Simulation summary

[PBE] chromium manganese boride CrMnB2 (Pmc21): total magnetic moment per atom = 0.55 Bohr magnetons per atom
[r2SCAN] Rb3(SeO4)2 (C2/m): calculated smallest direct gap = 0.11 eV
[r2SCAN+rVV10] scandium silver germanide ScAgGe (F-43m): volume per atom = 19.9 Å³ per atom
[PBE] Mn5Si3-type pentatantalum trisilicide: total magnetic moment per atom = 0.00 Bohr magnetons per atom
[r2SCAN] lithium strontium vanadate (P21/c): volume per atom = 13.6 Å³ per atom
[r2SCAN] Li2TlBr2Cl (P-4m2): density ρ = 4.44 g/cc, ΔE vs. competing phases = 17 meV/atom, cohesive energy = 3.11 eV atom⁻¹
[r2SCAN+rVV10] Fe1 Ge2 I6 (C2/m): ΔEf = -0.24 eV atom⁻¹
[r2SCAN+U] Co3F8 (Cmmm): maximum atomic magnetic moment μ_max = 3.07 μB, magnetization = 0.44 T, FM stabilisation energy against the most favourable competing order = -46 meV per magnetic atom